r2SCAN ΔSCF on r2SCAN+rVV10 geometries gives a surface Ti atom (bonded to 5 N, and to Cl of the adsorbate; 0.1 Å below the adsorbate-free surface's top heavy atom; one of 2 alike) beside intact adsorbed SiCl2 on clean TiN(100) surface (at a coverage of 0.86/nm²) (remark: its lab check passed, but had no case like this; its calibration, in a metal, may not carry over) a Ti 2p3/2 binding energy (referenced to the Fermi level, calibrated to one measured line) of 454.75 eV.

r2SCAN ΔSCF on r2SCAN+rVV10 geometries predicts that a surface Ti atom (bonded to 8 Si, and to O of the adsorbate; 0.1 Å above the adsorbate-free surface's top heavy atom) beside reacted SiMe3(OMe) (split into C3H9Si (on Si and Ti) and CH3O (on Ti)) on bare C54-TiSi2(001) (coverage 0.64 per nm²) (remark: its lab check passed, but had no case like this; the thin slab distorts; the surface is metastable, as it has a lower form; its calibration, in a metal, may not carry over; other products may be lower) has a Ti 2p3/2 binding energy (referenced to the Fermi level, calibrated to one measured line) of 454.38 eV.

HSE06 ΔSCF on r2SCAN+rVV10 geometries predicts that a surface Ti atom (bonded to 5 O, and to C of the adsorbate; 0.9 Å below the adsorbate-free surface's top heavy atom) beside the adsorbed product of the step InMe3 → InMe2* + Me* on clean (110) face of TiO2 in the rutile structure (at a coverage of 0.87/nm²) (remark: its lab check passed, but had no case like this; its calibration, in a metal, may not carry over; the product may have lower forms; less sure, as electrons probably drifted into a level that the hole pulls down; less sure for a transition metal in a compound) has a binding energy Eb of the titanium 2p3/2 level with respect to the vacuum level of the surface without adsorbates (calibrated to one measured line) of 463.50 eV.